| Compound | Case | Theory | Remark | Energy relative to the polar Pca21 phase [meV per formula unit] |
|---|---|---|---|---|
| tetragonal (P42/nmc) HfO2 with Sm on 12.5% of the cation sites and compensating vacancies on 3.12% of the O sites | stress-free, one quasi-random Hf28Sm4O62 cell | HSE06 on r²SCAN+rVV10 geometries | the same calculation in r2SCAN+rVV10 missed its lab check; the tetragonal cell is distorted, and is tetragonal only on average; nearer to cubic than to tetragonal | -13.2 |
| Sc/Nb co-doped tetragonal HfO<sub>2</sub> (P42/nmc) with 6.25% Sc and 6.25% Nb on the cation sites | fully relaxed, single Hf<sub>28</sub>Sc<sub>2</sub>Nb<sub>2</sub>O<sub>64</sub> SQS | DFT (LDA) | the same calculation in r2SCAN+rVV10 missed its lab check | 64.7 |
| tetragonal (P42/nmc) Hf0.75Zr0.25O2 with uncompensated vacancies on 3.12% of the O sites | stress-free, one quasi-random Hf24Zr8O62 cell | DFT (r2SCAN) | the same calculation in r2SCAN+rVV10 missed its lab check | 60.4 |
| ZrO<sub>2</sub> in the monoclinic P21/c phase with cation-site fractions of 6.25% La and 6.25% Y and a compensating O-site vacancy fraction of 3.12% | fully relaxed, single Zr<sub>28</sub>La<sub>2</sub>Y<sub>2</sub>O<sub>62</sub> SQS | HSE06 on r²SCAN+rVV10 geometries | not checked against measurements; the polar phase is strongly distorted | -26.7 |
| monoclinic (P21/c) HfO2 with Si on 6.25% of the cation sites and uncompensated vacancies on 1.56% of the O sites | stress-free, one quasi-random Hf30Si2O63 cell | DFT (LDA) | not checked against measurements | -46.6 |
| HfO<sub>2</sub> in the monoclinic P21/c phase with cation-site fractions of 6.25% Al and 3.12% Ti and a compensating O-site vacancy fraction of 1.56% | fully relaxed, single Hf<sub>29</sub>Al<sub>2</sub>TiO<sub>63</sub> SQS | DFT (LDA) | not checked against measurements | -41.1 |
| monoclinic (P21/c) HfO2 with In on 3.12% of the cation sites and Nb on 3.12% of the cation sites | stress-free, one quasi-random Hf30InNbO64 cell | HSE06 on r²SCAN+rVV10 geometries | not checked against measurements | -66.0 |
| antipolar orthorhombic (Pbca) Hf<sub>0.5</sub>Zr<sub>0.5</sub>O<sub>2</sub> doped with 6.25 cat.% Si | fully relaxed, single Hf<sub>15</sub>Zr<sub>15</sub>Si<sub>2</sub>O<sub>64</sub> SQS | DFT (r2SCAN) | not checked against measurements | 25.3 |
| Ga/Ta co-doped tetragonal HfO<sub>2</sub> (P42/nmc) with 12.5% Ga and 12.5% Ta on the cation sites | fully relaxed, single Hf<sub>24</sub>Ga<sub>4</sub>Ta<sub>4</sub>O<sub>64</sub> SQS | DFT (LDA) | the same calculation in r2SCAN+rVV10 missed its lab check; the tetragonal cell is distorted, and is tetragonal only on average | 4.2 |
| (Sc, Nb):Hf<sub>0.5</sub>Zr<sub>0.5</sub>O<sub>2</sub>, antipolar orthorhombic Pbca, Sc/(all cations) = 12.5%, Nb/(all cations) = 12.5% | fully relaxed, single Hf<sub>12</sub>Zr<sub>12</sub>Sc<sub>4</sub>Nb<sub>4</sub>O<sub>64</sub> SQS | DFT (r2SCAN) | not checked against measurements | -11.0 |
| Sc-Ta co-doped Pbcn HfO<sub>2</sub> (3.12 cat.% Sc, 3.12 cat.% Ta) | fully relaxed, single Hf<sub>30</sub>ScTaO<sub>64</sub> SQS | HSE06 on r²SCAN+rVV10 geometries | not checked against measurements | -11.0 |
| (Sc, F)-codoped Pbcn ZrO<sub>2</sub> with 6.25% of the cations replaced by Sc and 3.12% of the anions by F | fully relaxed, single Zr<sub>30</sub>Sc<sub>2</sub>O<sub>62</sub>F<sub>2</sub> SQS | DFT (PBEsol) | not checked against measurements | 109.6 |
| t-phase ZrO<sub>2</sub> (P42/nmc) with 3.12% Ba (cation-site basis) and 1.56% compensating O vacancies (O-site basis) | fully relaxed, single Zr<sub>31</sub>BaO<sub>63</sub> SQS | DFT (LDA) | the same calculation in r2SCAN+rVV10 missed its lab check | 12.4 |
| C-doped monoclinic HfO<sub>2</sub> (P21/c) with 6.25% of cation sites substituted | fully relaxed, single Hf<sub>30</sub>C<sub>2</sub>O<sub>64</sub> SQS | r²SCAN+rVV10 | not checked against measurements | -47.1 |
| ZrO<sub>2</sub> in the monoclinic P21/c phase with cation-site fractions of 6.25% Y and 6.25% Sc and a compensating O-site vacancy fraction of 3.12% | fully relaxed, single Zr<sub>28</sub>Y<sub>2</sub>Sc<sub>2</sub>O<sub>62</sub> SQS | r²SCAN+rVV10 | not checked against measurements; a more distorted form of the stress-free polar phase is lower | -25.8 |
| t-phase Hf<sub>0.5</sub>Zr<sub>0.5</sub>O<sub>2</sub> (P42/nmc) with 3.12% Sr (cation-site basis) and 1.56% compensating O vacancies (O-site basis) | fully relaxed, single Zr<sub>16</sub>Hf<sub>15</sub>SrO<sub>63</sub> SQS | r²SCAN+rVV10 | this method missed its lab check; the tetragonal cell is distorted, and is tetragonal only on average | 36.6 |
| non-polar orthorhombic (Pbcn) Hf0.5Zr0.5O2 with Ti on 12.5% of the cation sites | stress-free, one quasi-random Hf14Zr14Ti4O64 cell | DFT (r2SCAN) | not checked against measurements | 5.4 |
| Sc-Nb co-doped m-HfO<sub>2</sub> (P21/c), 3.12 cat% Sc and 3.12 cat% Nb | fully relaxed, single Hf<sub>30</sub>ScNbO<sub>64</sub> SQS | r²SCAN+rVV10 | not checked against measurements | -44.8 |
| (Sc, Nb):HfO<sub>2</sub>, antipolar orthorhombic Pbca, Sc/(all cations) = 12.5%, Nb/(all cations) = 12.5% | fully relaxed, single Hf<sub>24</sub>Sc<sub>4</sub>Nb<sub>4</sub>O<sub>64</sub> SQS | DFT (PBEsol) | not checked against measurements | -14.9 |
| gadolinium–cerium co-doped tetragonal HfO<sub>2</sub> (P42/nmc), on 6.25% and 3.12% of cation sites respectively, with 1.56% of O sites vacant as compensation | fully relaxed, single Hf<sub>29</sub>Gd<sub>2</sub>CeO<sub>63</sub> SQS | HSE06 on r²SCAN+rVV10 geometries | the same calculation in r2SCAN+rVV10 missed its lab check | 29.2 |
| antipolar Pbca-Hf<sub>0.5</sub>Zr<sub>0.5</sub>O<sub>2</sub> with 12.5% of the host cations replaced by antimony and 3.12% of the oxygen sites left vacant to compensate | fully relaxed, single Hf<sub>14</sub>Zr<sub>14</sub>Sb<sub>4</sub>O<sub>62</sub> SQS | DFT (LDA) | not checked against measurements | 9.7 |
| monoclinic (P21/c) ZrO2 with Ce on 12.5% of the cation sites, with the dopants filling adjacent cation planes in turn, normal to the polar phase's a axis | stress-free, Zr28Ce4O64 cell | DFT (LDA) | not checked against measurements | -21.3 |
| (Al, F)-codoped Pbcn Hf<sub>0.5</sub>Zr<sub>0.5</sub>O<sub>2</sub> with 12.5% of the cations replaced by Al and 6.25% of the anions by F | fully relaxed, single Hf<sub>14</sub>Zr<sub>14</sub>Al<sub>4</sub>O<sub>60</sub>F<sub>4</sub> SQS | DFT (r2SCAN) | not checked against measurements; a more distorted form of the stress-free polar phase is lower | -15.3 |
| O-deficient t-ZrO<sub>2</sub> (P42/nmc) with 6.25% of O sites vacant and uncompensated | no applied stress or strain, modeled with a Zr<sub>32</sub>O<sub>60</sub> cell | DFT (LDA) | the same calculation in r2SCAN+rVV10 missed its lab check | -10.9 |
| antipolar orthorhombic (Pbca) ZrO<sub>2</sub> with La on 6.25% of cation sites, compensating vacancies on 1.56% and uncompensated vacancies on 1.56% of O sites | fully relaxed, single Zr<sub>30</sub>La<sub>2</sub>O<sub>62</sub> SQS | HSE06 on r²SCAN+rVV10 geometries | not checked against measurements | -2.1 |
| (La, Ta):HfO<sub>2</sub>, antipolar orthorhombic Pbca, La/(all cations) = 6.25%, Ta/(all cations) = 6.25% | fully relaxed, single Hf<sub>28</sub>La<sub>2</sub>Ta<sub>2</sub>O<sub>64</sub> SQS | DFT (PBEsol) | not checked against measurements | -15.8 |
| ZrO<sub>2</sub> in the monoclinic P21/c phase with cation-site fractions of 6.25% La and 6.25% Al and a compensating O-site vacancy fraction of 3.12% | fully relaxed, single Zr<sub>28</sub>La<sub>2</sub>Al<sub>2</sub>O<sub>62</sub> SQS | DFT (r2SCAN) | not checked against measurements; the polar phase is strongly distorted | -25.1 |
| antipolar orthorhombic (Pbca) Hf<sub>0.5</sub>Zr<sub>0.5</sub>O<sub>2</sub> with Y on 6.25% of cation sites, compensating vacancies on 1.56% and uncompensated vacancies on 3.12% of O sites | fully relaxed, single Hf<sub>15</sub>Zr<sub>15</sub>Y<sub>2</sub>O<sub>61</sub> SQS | DFT (LDA) | not checked against measurements | -12.5 |
| yttrium–scandium co-doped tetragonal Hf<sub>0.5</sub>Zr<sub>0.5</sub>O<sub>2</sub> (P42/nmc), on 6.25% and 6.25% of cation sites respectively, with 3.12% of O sites vacant as compensation | fully relaxed, single Hf<sub>14</sub>Zr<sub>14</sub>Y<sub>2</sub>Sc<sub>2</sub>O<sub>62</sub> SQS | DFT (PBEsol) | the same calculation in r2SCAN+rVV10 missed its lab check; the polar phase is strongly distorted | -3.8 |
| t-phase (P42/nmc) HfO<sub>2</sub> with Si dopants on 6.25% of cation sites filling adjacent cation planes in turn, planes normal to b in the polar phase | no applied stress or strain, modeled with a Hf<sub>30</sub>Si<sub>2</sub>O<sub>64</sub> cell | DFT (r2SCAN) | the same calculation in r2SCAN+rVV10 missed its lab check; the tetragonal cell has distorted in this method | -9.5 |
| t-phase ZrO<sub>2</sub> (space group P42/nmc) with 6.25 cation% C | fully relaxed, single Zr<sub>30</sub>C<sub>2</sub>O<sub>64</sub> SQS | HSE06 on r²SCAN+rVV10 geometries | the same calculation in r2SCAN+rVV10 missed its lab check; the tetragonal cell is distorted, and is tetragonal only on average | 9.7 |
| antipolar orthorhombic (Pbca) ZrO2 with Sc on 3.12% of the cation sites and F on 1.56% of the anion sites | stress-free, one quasi-random Zr31ScO63F cell | DFT (PBEsol) | not checked against measurements | -10.3 |